DFT results

- a single P adatom on Cu(111): RPBE (remark: not checked against measurements) adatom adsorption energy, E$_{ads}$ = E(slab+atom) − E(slab) − E(atom) -3.291 eV